Calculated properties

DFT (r2SCAN) run on Sc2BC2 (110) surface [I4/mmm, tetragonal], top layer Sc2BC2, then Sc2BC2 finished: outer atoms move out from slab middle (C) = 0.02 Å, outer atoms move out from slab middle (Sc) = -0.08 Å, outer atoms move out from slab middle (B) = 0.06 Å
DFT (r2SCAN) run on DyCu4Au (100) surface [F-43m, cubic], top layer half a plane of Au, then 2 Cu finished: outer atoms move out from slab middle (Au) = -0.33 Å